Formula	Symmetry	Method	E_f [eV per atom]
Ti3HfAs2	I4mm, tetragonal	DFT-r2SCAN	-1.0
C18H8N2	P21/c, monoclinic	r²SCAN+rVV10	0.3